Simulation summary

The reaction Si-O + HCl → Si-Cl + H-O of one molecule with one Si-O bond in amorphous Al2SiO5 (at one 1.63 Å bond picked as typical, with the attacked Si bonded to 4 O, and the leaving O to 2 Si at an angle of 137° to the bond) was studied in r²SCAN on r²SCAN+rVV10 geometries (remark: barely checked against measurements; a learned potential made the glass; other bonds change too; probably about 0.2 eV too low, to judge by coupled cluster on molecules; the search is unsure in glasses with a metal; includes a lasting rearrangement of the glass), where its transition-state energy relative to the gas-phase molecule and pristine glass equals 2.10 eV. Within HSE06, the Ta$_{\mathrm{Hf}}$-Si$_{\mathrm{Hf}}$ complex in ferroelectric orthorhombic hafnium(IV) oxide (global-minimum configuration found for each charge state) (remark: not checked against measurements) is found to have a min eig(P$_{ij}$), elastic dipole tensor, q = -1, E$_{F}$ − E$_{VBM}$ = 0 (positive for expansion) of -4.2 eV, an intermediate principal value of the elastic dipole tensor (positive = expansive) for charge state -1, Fermi level at the VBM of 6.6 eV and a P$_{max}$(q = -1, E$_{F}$ = E$_{VBM}$), largest eigenvalue of the elastic dipole tensor (positive = expansion) of 8.5 eV. Within LAK on r²SCAN geometries, an O atom (bonded to 4 In; 2.93 Å from the defect) at an O vacancy with one H 2.6 Å away (charge -1; as H on metal; the missing O was bonded to 4 In; the metals nearest to the vacant site are In at 1.8 Å, In at 2.1 Å, In at 2.3 Å, In at 3.0 Å and In at 3.9 Å) in amorphous In$_{2}$O$_{3}$ (remark: such values missed their lab check; a learned potential made the glass; it may ionize in a larger cell; metals trap two of the electrons, and in HSE06 such forms are almost never as stable as charge +1) is found to have an oxygen-17 quadrupolar coupling C_Q of 2.93 MHz. RhCl(PF3)2 adsorbed on Rh(211) precovered with 7.9 NH per nm² (1.78 nm² cell) was studied in RPBE//rev-vdW-DF2 (remark: the same calculation in rev-vdW-DF2 missed its lab check on clean surfaces; an adsorbed state may be short-lived; it may split as it lands), where its ΔE$_{ads}$ (negative for stable adsorption) equals -1.16 eV.